{"compound": "VCu3", "space_group": "Pm-3m", "method": "DFT (PBEsol)", "atomic volume [A^3/atom]": 12.3}
{"compound": "Re₈V", "space_group": "I4/mmm", "method": "DFT (PBEsol)", "wavenumber of the lowest-lying optical phonon at the Brillouin zone centre (negative if imaginary) [cm^-1]": -82.66}